{"compound": "Al2 Ga1 In1 N4", "space_group": "I-42m, no. 121", "system": "Sn_{Al} defect, 1 in 8", "method": "r2SCAN+D3(BJ)", "substitution energy [eV]": 4.75}
{"compound": "Se3 V2", "space_group": "P-1, no. 2", "method": "PET-OMat-S (machine-learned potential)", "remark": "not the ground state", "lowest optical phonon at the zone centre (negative if imaginary) [cm⁻¹]": 55.99}
{"compound": "C2 Cr2 Mo1 Nb1", "space_group": "P4mm, no. 99", "system": "neutral V_{Cr} defect (site 2 of 2), 24-atom cell", "method": "r²SCAN", "largest shift of a host atom [Å]": 0.091}
{"compound": "Nb", "system": "(111)-oriented slab, about 11 Å thick", "method": "PBEsol", "work function [eV]": 4.30}
{"compound": "Cs1 Li1 Mn1 Te2", "space_group": "I-4m2, no. 119", "method": "PBEsol+DMFT", "remark": "not the ground state", "largest lasting moment of a d shell in the paramagnet [μB]": 4.808, "largest instantaneous moment of a d shell [μB]": 4.829}
{"compound": "Be1 C1 N2", "space_group": "I-42d, no. 122", "system": "Zn_{Be} defect, 1 in 12", "method": "r²SCAN", "lattice constant a [Å]": 7.818, "lattice constant c [Å]": 5.073, "mean distance from the doped site to its 4 nearest neighbours [Å]": 1.999, "change in volume per atom [%]": 2.904}
{"compound": "WRu4Al3", "space_group": "I4/mmm", "method": "r²SCAN", "density of states within about 0.4 eV of the Fermi level [states/eV per atom]": 0.341}
{"compound": "V2MoAu", "space_group": "P4/mmm", "system": "Zn substituting for Au, 1 in 8", "method": "r2SCAN+D3(BJ)-ATM", "substitution energy [eV]": -0.01}